DFT results

CHCC adsorbed on Si-terminated TaSi2(10-12) was studied in rev-vdW-DF2 (remark: the surface itself rearranges), where its adsorbate net charge from Bader charge analysis equals -2.29 e, its ΔWF on adsorption, 1.53 nm² per adsorbate equals -0.19 eV and its highest harmonic wavenumber of the adsorbate equals 3015 cm⁻¹.
Within r2SCAN with HSE06 band edges, magnesium-site palladium (PdMg) in Mg1 O1 in No. 225 (dopant-favourable growth limit, (Δμ_Pd, Δμ_Mg) = (0, -4.76) eV with respect to the elements) (remark: not checked against measurements) is found to have an energy of formation for net charge +2 with the electron chemical potential at the VBM of -2.99 eV, an energy of formation for net charge +1 with the electron chemical potential at the VBM of -1.08 eV, an energy of formation for net charge 0 with the electron chemical potential at the VBM of 1.35 eV, an energy of formation for net charge -1 with the electron chemical potential at the VBM of 5.88 eV, an energy of formation for net charge -2 with the electron chemical potential at the VBM of 11.83 eV and an E_form (E_F at midgap) of 1.35 eV.